Simulation summary

Compound; Symmetry; System; Functional; Remark; Result
tetragonal MoSi2; I4/mmm, no. 139; free-standing (001) nanofilm (thickness 1.17 nm), atomic layers: 9, termination: Si on Mo (both surfaces), as-cut outer layer spacing: 1.29 Å; DFT-r2SCAN; -; N(EF) 0.160 states/(eV atom)
Ru; P63/mmc; randomly placed Si atoms on Ru sites, 6.2 per 100 lattice sites; LDA on PBEsol geometries; -; N(EF) 0.80 states/(eV atom)
cubic Cu; Fm-3m, no. 225; free-standing (110) nanofilm (thickness 0.76 nm), 6 layers of atoms, upper face decorated with ordered oxygen adatoms at an areal density of 5.5 nm⁻²; DFT-r2SCAN; -; DOS(EF) normalised by the number of atoms in the conductor 0.446 states/(eV atom)
orthorhombic PtSi; Pnma, no. 62; free-standing (001) nanofilm (thickness 0.6 nm), atomic layers: 8, termination: Si on Pt (both surfaces), as-cut outer layer spacing: 0.66 Å; DFT-r2SCAN; -; N(EF) 0.437 states/(eV atom)
tetragonal W5Si3; I4/mcm, no. 140; W randomly substituted for Si, c = 6.2/100 per lattice site, or 17% relative to Si sites only; LDA on PBEsol geometries; -; N(EF) 0.59 states/(eV atom)
CoSi; P213; free-standing 1.08 nm diameter [100] nanowire, 38 atoms per repeat, as Co19Si19; DFT-r2SCAN; "magnetic here, unlike the bulk, perhaps spuriously; functionals differ widely on its moments"; N(EF) 0.226 states/(eV atom)
hexagonal MoP; P-6m2, no. 187; freestanding 1.18-nm-diameter nanowire oriented along the [0001] direction, 24 atoms/cell, cell formula Mo12P12; PBEsol + non-self-consistent spin-orbit coupling on rescaled r2SCAN geometries; -; N(EF) 0.700 states/(eV atom)
hexagonal Co; P6_3/mmc, no. 194; free-standing (0001) nanofilm (thickness 0.99 nm), number of atomic layers N = 5; DFT-PBEsol; a lower magnetic state may have been missed; N(EF) 1.09 states/(eV atom)
cubic CoSi2; Fm-3m, no. 225; free-standing (110) nanofilm (thickness 0.75 nm), 4 layers of atoms, upper face decorated with ordered fluorine adatoms at an areal density of 5 nm⁻²; PBEsol on rescaled r2SCAN geometries; -; DOS(EF) normalised by the number of atoms in the conductor 0.477 states/(eV atom)
orthorhombic NiSi; Pnma, no. 62; random distribution of nickel vacancies, c = 3.1/100 per lattice site, or 6% relative to Ni sites only; LDA on PBEsol geometries; -; N(EF) 0.27 states/(eV atom)
cubic ScAl3; Pm-3m, no. 221; random distribution of interstitial carbon, c = 2.9/100 per lattice site; LDA on PBEsol geometries; -; N(EF) 0.34 states/(eV atom)
cubic W; Im-3m, no. 229; P randomly substituted for W, c = 3.0/100 per lattice site; DFT-PBEsol; -; N(EF) 0.46 states/(eV atom)